DFT results

Q: What does PBE0-D3(BJ) give for the gas-phase reaction SiMe3(CH2SiMe3) → SiMe3 + CH2SiMe3?
A: The bond dissociation enthalpy (BDE) at 298 K is 370.7 kJ/mol and the entropy change of the reaction at 298 K and 1 bar is 208 J/(mol K).

Task: estimate the transition-state theory on optB88-vdW//r2SCAN+rVV10 result for bis(ethylcyclopentadienyl)ruthenium adsorbed on a full inhibitor layer of methanesulfonic acid (bound by MeSO3H + NH2* → CH3SO3* + NH3; 3.4 per nm²), less one molecule per cell, on amorphous Si3N4 surface with 4.3 NH2 nm⁻² and 4.3 NH nm⁻² (surface cell area 1.16 nm²) (remark: not checked against measurements; one patch of a glass that a learned potential made; the slab has a lower form; with estimated vibrations).
Answer: Arrhenius E_a for molecular desorption at 250 °C 1.01 eV, lg(k_des/s⁻¹), molecular desorption, T = 150 °C 6.1, lg(k_des/s⁻¹), molecular desorption, T = 250 °C 8.5 and lg(k_des/s⁻¹), molecular desorption, T = 350 °C 10.0

Q: What does collision-limit rate theory on CCSD(T)//ωB97X-D3(BJ) give for the gas-phase formation of HfClF3 and AlCl2F from HfF4 and AlCl3 via ligand exchange (remark: not checked against measurements; no saddle was found, and the real rate may be far lower; the pair may be trapped as a complex)?
A: The upper bound on log10(k_∞/cm³ molecule⁻¹ s⁻¹) at 100 °C is -9.6, the upper bound on log10(k_∞/cm³ molecule⁻¹ s⁻¹) at 200 °C is -9.6, the upper bound on log10(k_∞/cm³ molecule⁻¹ s⁻¹) at 300 °C is -9.5 and the upper bound on log10(k_∞/cm³ molecule⁻¹ s⁻¹) at 400 °C is -9.5.

Task: estimate the scalar-relativistic r2SCAN result for an isolated pair of neutral P and Cl atoms (lowest electronic state found, spin-unrestricted) (remark: spin-contaminated, so the true ground state's may differ).
Answer: net number of unpaired spins at a separation of 0.4 Å 0.00, net number of unpaired spins at a separation of 0.45 Å 0.00, net number of unpaired spins at a separation of 0.5 Å 0.00, net number of unpaired spins at a separation of 0.6 Å 0.00 and net number of unpaired spins at a separation of 0.7 Å 0.00

Task: estimate the r2SCAN molecular dynamics result for the recoil ejection of SiF3 from the surface of Si0.5Ge0.5(100)-(2×1), with one H on each dimer atom, then modified (H replaced by F: 4.9 per nm²) (single 4.057 eV recoil event, entire SiF3 fragment knocked perpendicularly away from the surface, initially held by 1 Si–Ge bond with its Si atom 0.89 Å lower than the highest atom, lateral cell area 1.22 nm², 0 K).
Answer: magnetization integrated over the atomic spheres of the SiF3 at 17.8 fs 0.00 μ_B, magnetization integrated over the atomic spheres of the SiF3 at 37.3 fs 0.00 μ_B, magnetization integrated over the atomic spheres of the SiF3 at 59.8 fs 0.00 μ_B, magnetization integrated over the atomic spheres of the SiF3 at 91.3 fs 0.30 μ_B and magnetization integrated over the atomic spheres of the SiF3 at 133.3 fs 0.40 μ_B

Q: What does LAK ΔSCF on r2SCAN geometries give for a Ga atom (with a share of the trapped electrons; neighbours O at 1.97, 1.97 and 1.98 Å; H at 1.88 Å; nearest metal Zn at 2.37 Å; 1.82 Å from the defect) at an O vacancy holding one H (charge -1; as H on metal; the missing O was bonded to 2 Ga and 1 Zn; nearest metals Ga at 1.8 Å, Zn at 2.0 Å, Ga at 2.4 Å, Zn at 2.5 Å and Zn at 3.1 Å) in amorphous In-Ga-Zn oxide (In:Ga:Zn = 1:3:6) (remark: not checked against measurements; a learned potential made the glass; it may ionize in a larger cell; metals trap two of the electrons, and in HSE06 such forms are almost never as stable as charge +1; without the cell's charged background, about 0.2 eV higher per unit of positive charge)?
A: The Ga 2p core-level binding energy shift relative to the Ga average in the defect-free film is -0.80 eV.

Q: What does scalar-relativistic CCSD(T) give for an isolated pair of neutral C and Cr atoms (lowest electronic state found, head-on collision, by centre-of-mass energy) (remark: not checked against measurements)?
A: The minimum interatomic separation R_min in a collision at 1 eV is 1.240 Å, the minimum interatomic separation R_min in a collision at 3 eV is 1.182 Å, the minimum interatomic separation R_min in a collision at 10 eV is 1.058 Å, the minimum interatomic separation R_min in a collision at 30 eV is 0.898 Å, the minimum interatomic separation R_min in a collision at 100 eV is 0.703 Å and the minimum interatomic separation R_min in a collision at 300 eV is 0.522 Å.

Task: estimate the r2SCAN+rVV10 result for a short-circuited RuO2(101)/AlN(0001)/RuO2(101) capacitor with a wurtzite film and O-terminated electrodes (8 cation planes thick, rutile RuO2 strained to fit the film, single domain, at the interface that the polarization points away from) (remark: not checked against measurements; an electrode reconstructed; an interface reacted).
Answer: areal density of N-N bonds 2.0 per nm², shortest length of N-N bonds 1.18 Å and mean length of N-N bonds 1.18 Å

Task: estimate the rev-vdW-DF2//r2SCAN+rVV10 result for the reaction [C2H3O2]* + HfCpCl3 → Cl* + [C2H3O2]Hf(C5H5)Cl2 (HfCpCl3 = trichloro(cyclopentadienyl)hafnium) at a full inhibitor layer of acetic acid (bound by AcOH + OH* → C2H3O2* + H2O; 3.4 per nm²) on amorphous SiO2 with 4.1 OH per nm² (1.45 nm² cell) (remark: not checked against measurements; an unconfirmed saddle; one patch of a glass that a learned potential made; the slab has a lower form).
Answer: E_TS relative to the separated reactants 0.33 eV and activation barrier relative to the adsorbed state 1.11 eV

Task: estimate the HSE06 on r2SCAN+rVV10 geometries result for orthorhombic antipolar Hf0.5Zr0.5O2 (space group No. 61, Pbca) containing strontium on 9.38% of its cation sites and charge-balancing oxygen vacancies on 4.69% of its O sites (zero stress, one Zr15Hf14Sr3O61 special quasirandom structure (SQS)) (remark: not checked against measurements).
Answer: energy referenced to the polar Pca21 structure -24.2 meV per formula unit

Task: estimate the optB88-vdW//rev-vdW-DF2 result for an adlayer of SiF on Mo(111) (1.2 nm² cell) (remark: a forced packing, past saturation).
Answer: Ē_f per adsorbate (θ = 13.3 nm⁻², zero of energy: HF(g), SiH4(g), H2(g)) -2.07 eV

Q: What does HSE06 on r2SCAN geometries give for an O atom (bonded to 2 Ga and 1 Zn; 3.42 Å from the defect) at interstitial H (charge -1; as a hydroxyl; nearest metals Ga at 2.5 Å, Ga at 2.7 Å, In at 2.7 Å, Zn at 2.7 Å and Ga at 2.8 Å) in InGaZnO4 (amorphous) (remark: such values missed their lab check; a learned potential made the glass; it may ionize in a larger cell; metals trap two of the electrons, and in HSE06 such forms are almost never as stable as charge +1; includes a lasting rearrangement of the glass)?
A: The ¹⁷O NMR quadrupolar coupling parameter C_Q is 5.99 MHz.